{"formula": "(010) monoclinic CoZr2Si2 surface", "sg": "C2/m", "case": "7.7 Å slab", "xc": "DFT-HSE06", "remark": "doubtful: it includes the strain energy of another functional's geometry", "specific surface energy [J/m²]": 2.64}